Computed values

When K3AuSn4 intermetallic in Pmmn, orthorhombic is calculated with r2SCAN, the density is 4.51 g/cm³, the energy above competing phases is -42 meV/atom and the cohesive energy is 2.76 eV/atom. When Mo2OF4 in Cmmm, orthorhombic is calculated with r2SCAN+U, the volume is 16.0 Å³ per atom. We ran PBE on Cs2Au3S2Cl in R-3m, rhombohedral and found that its formation energy is -0.85 eV per atom. We ran r2SCAN on YFeGe2 in P21/m and found that its volume is 18.3 Å³ per atom. We ran r2SCAN on Cs2CoO3 in C2/m and found that its magnetic moment is 0.00 μB per atom. We ran r2SCAN+rVV10 on Rb3CuO2I in Fmmm and found that its calculated band gap is 0.43 eV. We ran r2SCAN on GdBi2O4F in R-3m, rhombohedral and found that its volume is 15.3 Å³ per atom. When Ca2FeClF6 in P4/mmm, tetragonal is calculated with r2SCAN, the magnetisation μ0M in r2SCAN is 0.00 T. We ran r2SCAN on marcasite-type RuP2 in Pnnm, orthorhombic and found that its shear modulus is 153 GPa and its Young's modulus is 365 GPa. When the potassium palladium iodide K2PdI6 in I4/mmm, tetragonal is calculated with r2SCAN+rVV10, the formation energy is -0.83 eV per atom. When BaAl2O(BO3)2 in Cm, monoclinic (no spin) is calculated with r2SCAN, the shear modulus is 27 GPa and the Young's modulus is 70 GPa. We ran r2SCAN on CoAu2Ga6 intermetallic in I4/mmm, tetragonal and found that its bulk modulus is 103 GPa. When BiMnTe2I in C2/m, monoclinic is calculated with r2SCAN+rVV10, the largest atomic moment is 4.48 μB, the magnetisation is 0.00 T and the lead of parallel spins over the best other order is -23.3 meV per magnetic atom. We ran r2SCAN+rVV10 on RbYbBr3 in P4/mbm and found that its volume is 34.4 Å³ per atom. When La4IrSbSe2 in I4/mmm, tetragonal is calculated with PBE, the volume is 30.3 Å³ per atom. We ran r2SCAN+rVV10 on the platinum gold sulfide Pt2Au2S3 in I4_1/amd, tetragonal and found that its formation energy is -0.30 eV per atom.